Simulation summary

Task: estimate the RPBE//r2SCAN+rVV10 result for the etch step (*Si)3SiF + H2O(g) → (*Si)3Si(OH) + HF(g) (H2O replacing F) on Si(111), with one F on each top Si atom (1.15 nm² cell) (remark: not checked against measurements).
Answer: energy of adsorption before reaction (negative = favourable) 0.27 eV, E_rxn (non-interacting products minus non-interacting reactants) 0.33 eV, energy of reaction from infinitely separated reactants to surface-bound products prior to desorption 0.52 eV and energy required to desorb the volatile reaction product -0.19 eV

Q: What does HSE06-D3(BJ)//r2SCAN+rVV10 with a CCSD(T) cluster correction give for the etch step (*O)3Ge(OH) + HCl(g) → (*O)3GeCl + H2O(g) (HCl replacing OH; Ge in place of the reacting Si atom) on α-cristobalite SiO2(101) with 4.9 single silanols per nm² (1.63 nm² cell) (remark: not checked against measurements)?
A: The energy of adsorption before reaction (negative = favourable) is -0.32 eV, the E_rxn (non-interacting products minus non-interacting reactants) is -0.11 eV, the energy of reaction from infinitely separated reactants to surface-bound products prior to desorption is -0.45 eV and the energy required to desorb the volatile reaction product is 0.34 eV.